First-principles data

At the r²SCAN level, Ca2Y7Pd6 (R3) shows an atomic volume of 24.6 Å3/atom. According to r²SCAN, VW (Imma, orthorhombic) has a mass density of 13.44 g/cc, an energy above the convex hull of competing phases of -1 meV per atom, a cohesive energy of 6.40 eV/atom and a density of states at the Fermi level of 0.83 per eV per atom. According to RPBE, a (0001) slab of Th2Ir2Pt4Ga (R-3m, rhombohedral) has an E_ads(H) from RPBE of -0.51 eV, a ΔE_ads(CH3) at the RPBE level of 0.45 eV and a RPBE adsorption energy of H relative to that of CH3 of -0.96 eV. According to r2SCAN+rVV10, a (01-14) slab of Rh5CuIn6 (P-3m1, trigonal) has a surface energy γ of 1.42 J/m^2. According to r2SCAN+rVV10, magnesium molybdate (MgMoO4) (P-1, triclinic) has a modulus of elasticity in shear of 33 GPa and an E of 86 GPa. According to r2SCAN+rVV10, a (001) slab of Ca4LaAsTe4 (I4/m, tetragonal) has an ionisation energy of 4.62 eV. At the r2SCAN+rVV10 level, KY2ThSb2Te2 (R-3m) shows an atomic volume of 32.8 Å3/atom. At the DFT-LDA level, KCa4Y3ZrSb3Se4Cl (P4/nmm, tetragonal) shows a mass density of 4.85 g/cc, an energy above the convex hull of competing phases of 38 meV per atom and a density of states at the Fermi level of 0.24 per eV per atom.